First-principles data

compound & space group & case & theory & remark & compressive σ$_{ideal}$ (Cauchy stress, first peak) [GPa] & compressive ε$_{eng}$ at σ$_{peak}$ [%] \\
\hline
Al$_3$Sc & Pm-3m & Cu3Au-type (L1_2) structure, compressive loading along [100], other stress components fully relaxed & RPBE & not checked against measurements & 16.5 & 11.4 \\